tetragonal Ta-Ag-Sn compound Ta3Ag3Sn2 (P4mm, tetragonal) | DFT-PBE | density of electronic states g(E) within roughly 0.2 eV on either side of the Fermi level 0.537 states/eV per atom
Ag2CuAl (Pmm2) | DFT-PBEsol | E_f -0.07 eV per atom
4H-zinc sulfide, starting from the P63mc structure | DFT-PBE | length of lattice vector a 3.847 Å | lattice constant c 12.59 Å | D_calc 4.011 g/cm³ | avg. NN distance rNN 2.357 Å | min. NN distance for Zn 2.356 Å [observed: a = 3.814, c = 12.46 Å (4H); ZnS (phase not stated): density 4.08 g/cm³ (CVD)]
monoclinic MnFeAs2O6 (Cm, monoclinic), +1% biaxial strain parallel to (001) | DFT-PBE | length of lattice vector a 5.912 Å | b-axis length 5.615 Å | lattice constant c 8.091 Å | D_calc 4.428 g/cm³ | avg. NN distance rNN 1.863 Å | shortest center-to-vertex distance in the As coordination polyhedron 1.839 Å